First-principles data

According to HISS, a Co1 Ru5 Sc6(001) slab [#71] (thickness t = 20.0 Å) has a N(E) within ~0.2 eV of E_F of 0.475 states/eV per atom.
According to LDA, a (100) film of Ni2Si (about 8 Å thick, with Co for the outermost Ni) has a N(E) within ~0.2 eV of E_F of 0.584 states/eV per atom, a spin polarisation near the Fermi level of -10.01 % and a highest spin magnetic moment among all atomic sites of 0.271 μ_B.
At the HSE12s level, a Ge4 Ti6 Zr1(0001) slab [#166] (thickness t = 21.1 Å) shows a N(E) within ~0.2 eV of E_F of 0.746 states/eV per atom.
At the HSE06 level, a Fe2 Ni2 Pd1 Pt1(110) slab [#123] (thickness t = 5.6 Å) shows a N(E) within ~0.2 eV of E_F of 0.298 states/eV per atom and a highest spin magnetic moment among all atomic sites of 3.470 μ_B.
According to PBEsol, a Ni2 Rh1 Sc3 Sn3(101̄0) slab [#189] (thickness t = 12.6 Å) has a N(E) within ~0.2 eV of E_F of 0.626 states/eV per atom.
According to r2SCAN+SOC, the (110) surface of MgZnGa [C2/m] (11.1 Å film) (remark: doubtful) has a N(E) within ~0.2 eV of E_F of 0.305 states/eV per atom.
According to PBEsol, a Mo1 O3 Y1(100) slab [#62] (thickness t = 8.8 Å) (remark: not the ground state; doubtful: the cells may be in different spin or electronic states, so their differences needn't come from the stated change) has a N(E) within ~0.2 eV of E_F of 0.313 states/eV per atom, a spin polarisation near the Fermi level of 35.08 % and a highest spin magnetic moment among all atomic sites of 0.842 μ_B.
At the r2SCAN level, a La3 N1 Se1 Te1(110) slab [#11] (thickness t = 7.6 Å) shows a N(E) within ~0.2 eV of E_F of 0.467 states/eV per atom.
According to HSE03+SOC, the (0001) surface of Rh2Pt [P-3m1] (19.9 Å film) has a N(E) within ~0.2 eV of E_F of 1.152 states/eV per atom.
At the PBEsol level, the (110) surface of L10 FeNi [P4/mmm] (10.5 Å film) shows a N(E) within ~0.2 eV of E_F of 0.933 states/eV per atom and a highest spin magnetic moment among all atomic sites of 2.886 μ_B.
According to r2SCAN, a S1 Zr3(110) slab [#82] (thickness t = 15.2 Å) has a N(E) within ~0.2 eV of E_F of 0.827 states/eV per atom.
According to r2SCAN, a (101̄0) thin film of Ag1 Sn1 Y1 (around 8 angstroms thick, outermost silver swapped out for cadmium) has a N(E) within ~0.2 eV of E_F of 0.686 states/eV per atom.
At the vdW-DF2 level, a Mo2 V1(010) slab [#63] (thickness t = 19.5 Å) (remark: doubtful: the k-mesh, or the interpolation on it, may be too coarse) shows a N(E) within ~0.2 eV of E_F of 0.759 states/eV per atom.
At the r2SCAN level, ScZrN2 [R-3m] shows a N(E) within ~0.2 eV of E_F of 0.241 states/eV per atom and an average electron speed at the Fermi level of 8.182 10⁵ m/s.
At the optPBE-vdW level, a Cs1 K1 O4 Pt2(010) slab [#38] (thickness t = 12.7 Å) shows a N(E) within ~0.2 eV of E_F of 0.551 states/eV per atom.
According to r2SCAN, the (110) surface of Ag5Ga4 [I4/mmm] (7.0 Å film) has a N(E) within ~0.2 eV of E_F of 0.307 states/eV per atom.